Task: estimate the r2SCAN+rVV10 result for Rb2Se5 (No. 19).
Answer: effective hole mass parallel to a 2.0 m0, hole effective mass along b 3.8 m0 and m*h,∥c 13 m0

Q: What does r2SCAN+U give for melilite-type Ba2MnSi2O7?
A: The average Bader volume per Ba atom is 24.6 Å³, the average Bader volume per Mn atom is 12.9 Å³, the average Bader volume per Si atom is 2.9 Å³ and the average Bader volume per O atom is 17.0 Å³.

Q: What does r2SCAN meta-GGA give for La6Ge2VS14 (No. 143)?
A: The enthalpy of formation is -1.93 eV per atom.

Q: What does r2SCAN meta-GGA give for RhCu2Zn5 (No. 139)?
A: The mean net atomic charge of Rh from Bader analysis is -0.70 e, the mean net atomic charge of Cu from Bader analysis is -0.17 e and the mean net atomic charge of Zn from Bader analysis is 0.21 e.